Simulation summary

Crystal, Space group, System, Method, Average bond length from Te to its 4 closest atoms [Å]
Ag4Si2TeSSe4, Pmc21, 2/2 superlattice, HSE06, 2.653